Calculations on RbAlO$_{2}$ in No. 227 with r²SCAN+rVV10 yield an E$_{form}$ of -2.8 eV atom⁻¹.
Calculations on a Hf$_{2}$Ta$_{2}$Rh(110) slab in No. 139 with DFT (r2SCAN) yield a specific surface energy of 2.2 J m-2.
With rev-vdW-DF2, we obtain for BiInS in No. 12 a magnetic moment per atom of 0.0 μB per atom.
With DFT (r2SCAN), we obtain for MgTi$_{4}$N$_{2}$ in No. 63 a G of 99 GPa and a Young modulus of 245 GPa.
With DFT (r2SCAN), we obtain for SrCoF$_{5}$ in No. 14 an E$_{form}$ of -3.1 eV atom⁻¹.
With DFT (r2SCAN), we obtain for a Ba$_{2}$Si$_{5}$N$_{8}$(112) slab in No. 31 (remark: may be polar) a specific surface energy of 1.9 J m-2.
With DFT (r2SCAN), we obtain for K$_{2}$PdC$_{2}$ in No. 164 a κ$_{ph}$,a (300 K, r2SCAN BTE) of 2.10 W/(m K), a lattice thermal cond. κ$_{latt}$ ∥ b (T = 300 K, r2SCAN, Boltzmann eq.) of 2.10 W/(m K), a lattice thermal conductivity along the c axis at 300 K (BTE, r2SCAN) of 15.52 W/(m K), a κ-weighted median phonon MFP (r2SCAN, BTE, 300 K) of 23.5 nm, a direction-averaged phonon thermal conductivity of the isotopically pure crystal at 300 K from the Boltzmann transport equation with r2SCAN of 6.69 W/(m K) and a four-phonon scattering fraction for heat-carrying modes at 300 K from the Boltzmann transport equation with r2SCAN of 21.0 %.
With Boltzmann equation in PET-MAD, on a structure that the potential relaxed and DFT didn't, we obtain for Na$_{2}$Sr$_{2}$Si$_{5}$O$_{13}$ in No. 2 (temperature: 300) an average lattice thermal conductivity at 300 K from the Boltzmann transport equation with a machine-learned potential of 1.35 W/(m K), a maximum directional lattice thermal conductivity κ$_{lat}$ at T = 300 K (BTE with MLIP force constants) of 2.00 W/(m K), a lattice thermal conductivity along the least conductive direction at 300 K (BTE, machine-learned potential) of 0.84 W/(m K), a ratio of maximum to minimum directional lattice thermal conductivity at 300 K from the Boltzmann transport equation with a machine learning interatomic potential of 2.36, a directionally averaged lattice thermal conductivity κ$_{L}$ of the isotopically pure crystal at 300 K from the phonon BTE with an ML potential of 1.36 W/(m K) and a mean ratio of phonon linewidth to phonon frequency at 300 K from the Boltzmann equation with MLIP force constants of 3.60 %.
Calculations on an Y$_{2}$CrSbO$_{7}$(010) slab in No. 74 with DFT (r2SCAN) (remark: may be polar) yield a specific surface energy of 1.5 J m-2.
With optB86b-vdW, we obtain for Ca$_{7}$LaN$_{3}$ in No. 156 a ρ$_{calc}$ of 2.68 g/cc, a decomposition energy (negative if stable) of 40 meV/atom and a DOS at E$_{F}$ of 0.47 per eV per atom.
Calculations on ScV2O6 in P1 with r²SCAN+U yield a ρ$_{calc}$ of 4.17 g/cc and a decomposition energy (negative if stable) of 81 meV/atom.
Calculations on the (001) surface of WMo2 in Fmmm with DFT (r2SCAN) yield a work function of 4.6 eV.
With MPB, on r²SCAN with the gap of HSE06, we obtain for Sr$_{3}$Zr$_{2}$O$_{7}$ in No. 63 a short-wavelength limit of anomalous group-velocity dispersion in a waveguide of 612 nm.
With DFT (r2SCAN), we obtain for a BaLu$_{2}$O$_{4}$(100) slab in No. 62 an ionisation energy of 3.0 eV.
With Boltzmann equation in the hybrid HSE06, we obtain for ilmenite-type NaMnCl$_{3}$ (temperature: 300) (remark: without scattering by spins) an orientationally averaged κ$_{ph}$ at T = 300 K from the BTE with HSE06 force constants of 1.13 W/(m K), a lowest directional lattice thermal conductivity at 300 K from the Boltzmann transport equation with HSE06 of 0.91 W/(m K) and a ratio of maximum to minimum directional lattice thermal conductivity at 300 K from the Boltzmann transport equation with HSE06 of 1.36.
Calculations on BaSc$_{2}$F$_{8}$ in No. 12 with DFT (r2SCAN) yield a high-frequency dielectric constant ε$_{∞}$ (r2SCAN) of 2.69.